First-principles data

We ran LAK on r2SCAN geometries on a Ga atom (bonded to 4 O; 3.86 Å from the defect) at an O vacancy with one H 3.2 Å away (charge -1; as H on metal; the missing O was bonded to 3 Ga; the metals nearest to the vacant site are Ga at 1.6 Å, In at 1.8 Å, Ga at 2.1 Å, Ga at 3.1 Å and Ga at 3.4 Å) in amorphous ternary oxide containing indium and gallium in a mole ratio of 1 to 5 (remark: such values missed their lab check; a learned potential made the glass; metals trap two of the electrons, and in HSE06 such forms are almost never as stable as charge +1) and found that its ⁷¹Ga quadrupolar coupling constant C_Q is 6.9 MHz.
When a Ga atom (bonded to 5 O at 1.89 to 1.97 Å) in amorphous oxide with a metal composition of In:Ga:Zn = 1:3:6 (defect-free, quenched sample 5) is calculated with r²SCAN (remark: such values missed their lab check; a learned potential made the glass), the ⁷¹Ga quadrupolar coupling constant C_Q is -13.3 MHz and the quadrupolar asymmetry parameter η$_{Q}$ is 0.73.
We ran r²SCAN on a Ga atom (with a share of the trapped electrons; neighbours O at 1.87, 1.99, 2.02 and 2.02 Å; nearest metal In at 2.96 Å; 1.79 Å from the defect) at an O vacancy (charge 0; the missing O was bonded to 3 In and 1 Ga; nearest metals Ga at 1.8 Å, In at 2.0 Å, In at 2.0 Å, In at 2.8 Å and In at 3.6 Å) in amorphous ternary oxide containing indium and gallium in a mole ratio of 1 to 2 (remark: such values missed their lab check; a learned potential made the glass; the sign means little, as η is near 1) and found that its ⁷¹Ga quadrupolar coupling constant C_Q is 9.6 MHz and its quadrupolar asymmetry parameter η$_{Q}$ is 0.97.
We ran r²SCAN on a Ga atom (bonded to 4 O at 1.82 to 1.92 Å) (the lower in coupling of 2 such) in amorphous ternary oxide containing gallium and zinc in a mole ratio of 2 to 1 (defect-free, quenched sample 7) (remark: such values missed their lab check; a learned potential made the glass) and found that its ⁷¹Ga quadrupolar coupling constant C_Q is -14.9 MHz and its quadrupolar asymmetry parameter η$_{Q}$ is 0.28.
We ran LAK on r2SCAN geometries on a Ga atom (bonded to 4 O; 3.58 Å from the defect) at an O vacancy (charge +2; the missing O was bonded to 3 Ga; nearest metals Ga at 2.1 Å, Ga at 2.2 Å, Ga at 3.0 Å, Ga at 3.1 Å and Ga at 3.3 Å) in Ga$_{2}$O$_{3}$ in the amorphous state (remark: such values missed their lab check; a learned potential made the glass) and found that its ⁷¹Ga quadrupolar coupling constant C_Q is 19.6 MHz.
We ran HSE06 on r2SCAN geometries on a Ga atom (bonded to 4 O; 2.58 Å from the defect) at an O vacancy (charge +2; the missing O was bonded to 1 In and 2 Ga; nearest metals In at 1.9 Å, Ga at 2.5 Å, Ga at 2.6 Å, Ga at 3.0 Å and Ga at 3.3 Å) in amorphous oxide with a metal composition of In:Ga:Zn = 2:3:1 (remark: such values missed their lab check; a learned potential made the glass) and found that its ⁷¹Ga quadrupolar coupling constant C_Q is 14.3 MHz.
We ran LAK on r2SCAN geometries on a Ga atom (bonded to 4 O; 3.71 Å from the defect) at an O vacancy (charge 0; the missing O was bonded to 2 In and 2 Zn; nearest metals Zn at 1.4 Å, In at 1.8 Å, Zn at 2.3 Å, In at 3.1 Å and Zn at 3.2 Å) in amorphous oxide with a metal composition of In:Ga:Zn = 1:3:2 (remark: such values missed their lab check; a learned potential made the glass) and found that its ⁷¹Ga quadrupolar coupling constant C_Q is 5.9 MHz.
We ran r²SCAN on a Ga atom (bonded to 4 O; to 5 O without the defect; 3.69 Å from the defect) at an O vacancy with one H 3.9 Å away (charge -1; as H on metal; the missing O was bonded to 2 Ga and 2 Zn; the metals nearest to the vacant site are Ga at 1.4 Å, Ga at 1.7 Å, Ga at 2.1 Å, Ga at 3.0 Å and Ga at 3.6 Å) in amorphous ternary oxide containing gallium and zinc in a mole ratio of 5 to 1 (remark: such values missed their lab check; a learned potential made the glass; metals trap two of the electrons) and found that its ⁷¹Ga quadrupolar coupling constant C_Q is -18.4 MHz and its quadrupolar asymmetry parameter η$_{Q}$ is 0.74.
When a Ga atom (bonded to 5 O; 2.97 Å from the defect) at interstitial H (charge -1; as a hydroxyl; nearest metals Zn at 2.6 Å, In at 2.9 Å, In at 2.9 Å, Ga at 3.0 Å and In at 3.1 Å) in amorphous oxide with a metal composition of In:Ga:Zn = 3:1:1 is calculated with r²SCAN (remark: such values missed their lab check; a learned potential made the glass; it may ionize in a larger cell; metals trap two of the electrons, and in HSE06 such forms are almost never as stable as charge +1), the ⁷¹Ga quadrupolar coupling constant C_Q is 15.0 MHz and the quadrupolar asymmetry parameter η$_{Q}$ is 0.45.
When a Ga atom (with a share of the trapped electrons; neighbours O at 1.91, 1.92 and 1.95 Å; nearest metal Zn at 2.41 Å; 1.73 Å from the defect) at an O vacancy holding one H (charge -1; as H on metal; the missing O was bonded to 2 Ga and 1 Zn; nearest metals Zn at 1.6 Å, Ga at 1.7 Å, Ga at 1.9 Å, Ga at 3.2 Å and Ga at 3.2 Å) in amorphous oxide with a metal composition of In:Ga:Zn = 1:4:1 is calculated with LAK on r2SCAN geometries (remark: such values missed their lab check; a learned potential made the glass; metals trap two of the electrons, and in HSE06 such forms are almost never as stable as charge +1), the ⁷¹Ga quadrupolar coupling constant C_Q is -26.8 MHz and the quadrupolar asymmetry parameter η$_{Q}$ is 0.41.
When a Ga atom (bonded to 4 O; 3.69 Å from the defect) at an O vacancy (charge +2; the missing O was bonded to 1 Ga and 2 Zn; nearest metals Zn at 2.5 Å, Zn at 2.5 Å, Ga at 2.8 Å, Ga at 3.1 Å and Ga at 3.4 Å) in amorphous Ga-Zn oxide (Ga:Zn = 1:1) is calculated with HSE06 on r2SCAN geometries (remark: such values missed their lab check; a learned potential made the glass; includes a lasting rearrangement of the glass), the ⁷¹Ga quadrupolar coupling constant C_Q is -11.8 MHz.
We ran LAK on r2SCAN geometries on a Ga atom (bonded to 4 O; 3.01 Å from the defect) at an O vacancy holding one H (charge +1; as H on metal; the missing O was bonded to 2 Ga and 1 Zn; nearest metals Ga at 1.7 Å, Zn at 2.2 Å, Ga at 2.9 Å, Ga at 3.0 Å and Zn at 3.3 Å) in amorphous oxide with a metal composition of In:Ga:Zn = 1:2:1 (remark: such values missed their lab check; a learned potential made the glass; includes a lasting rearrangement of the glass) and found that its ⁷¹Ga quadrupolar coupling constant C_Q is -20.3 MHz.
When a Ga atom (bonded to 4 O; 3.74 Å from the defect) at an O vacancy with one H 2.0 Å away (charge -1; as H on metal; the missing O was bonded to 3 In; the metals nearest to the vacant site are In at 1.7 Å, In at 1.7 Å, In at 2.2 Å, Ga at 3.6 Å and Ga at 3.6 Å) in amorphous oxide with a metal composition of In:Ga:Zn = 3:1:2 is calculated with LAK on r2SCAN geometries (remark: such values missed their lab check; a learned potential made the glass; metals trap two of the electrons, and in HSE06 such forms are almost never as stable as charge +1; the sign means little, as η is near 1), the ⁷¹Ga quadrupolar coupling constant C_Q is 11.5 MHz.
When a Ga atom (bonded to 4 O at 1.83 to 1.90 Å) in amorphous oxide with a metal composition of In:Ga:Zn = 3:2:1 (defect-free, quenched sample 3) is calculated with r²SCAN (remark: such values missed their lab check; a learned potential made the glass), the ⁷¹Ga quadrupolar coupling constant C_Q is -17.6 MHz and the quadrupolar asymmetry parameter η$_{Q}$ is 0.64.
When a Ga atom (bonded to 5 O and 1 H; to 5 O without the defect; 1.72 Å from the defect) at interstitial H (charge -1; as H on metal; nearest metals Zn at 1.7 Å, Ga at 1.7 Å, Zn at 2.7 Å, Zn at 3.0 Å and Zn at 3.1 Å) in amorphous ternary oxide containing gallium and zinc in a mole ratio of 1 to 2 is calculated with LAK on r2SCAN geometries (remark: such values missed their lab check; a learned potential made the glass; usually not the lowest form at this charge), the ⁷¹Ga quadrupolar coupling constant C_Q is 16.2 MHz.
We ran r²SCAN on a Ga atom (bonded to 4 O; 3.42 Å from the defect) at an O vacancy (charge 0; the missing O was bonded to 2 In and 2 Zn; nearest metals In at 1.9 Å, In at 1.9 Å, Zn at 2.2 Å, Zn at 2.3 Å and Ga at 3.4 Å) in amorphous phase of InGaZnO$_{4}$ (3 K/ps quench) (remark: such values missed their lab check; a learned potential made the glass) and found that its ⁷¹Ga quadrupolar coupling constant C_Q is -15.9 MHz and its quadrupolar asymmetry parameter η$_{Q}$ is 0.63.
When a Ga atom (bonded to 5 O; 3.40 Å from the defect) at an O vacancy holding one H (charge -1; as H on metal; the missing O was bonded to 2 In and 2 Zn; nearest metals In at 2.0 Å, Zn at 2.0 Å, In at 2.1 Å, Zn at 2.3 Å and Ga at 3.4 Å) in amorphous oxide with a metal composition of In:Ga:Zn = 2:1:2 is calculated with LAK on r2SCAN geometries (remark: such values missed their lab check; a learned potential made the glass; it may ionize in a larger cell; metals trap two of the electrons, and in HSE06 such forms are almost never as stable as charge +1), the ⁷¹Ga quadrupolar coupling constant C_Q is -15.0 MHz.
We ran HSE06 on r2SCAN geometries on a Ga atom (bonded to 5 O; 3.42 Å from the defect) at an O vacancy holding two H (charge 0; as two H on metals; the missing O was bonded to 2 In and 2 Ga; nearest metals Ga at 2.2 Å, Ga at 2.2 Å, In at 2.3 Å, In at 2.8 Å and In at 3.4 Å) in amorphous ternary oxide containing indium and gallium in a mole ratio of 1 to 1 (remark: such values missed their lab check; a learned potential made the glass) and found that its ⁷¹Ga quadrupolar coupling constant C_Q is -15.5 MHz.
We ran r²SCAN on a Ga atom (bonded to 4 O; 3.18 Å from the defect) at interstitial H (charge -1; as a hydroxyl; nearest metals Zn at 2.4 Å, In at 2.7 Å, In at 3.1 Å, Ga at 3.1 Å and Ga at 3.2 Å) in amorphous oxide with a metal composition of In:Ga:Zn = 4:1:1 (remark: such values missed their lab check; a learned potential made the glass; it may ionize in a larger cell; metals trap two of the electrons, and in HSE06 such forms are almost never as stable as charge +1; includes a lasting rearrangement of the glass) and found that its ⁷¹Ga quadrupolar coupling constant C_Q is 17.2 MHz and its quadrupolar asymmetry parameter η$_{Q}$ is 0.84.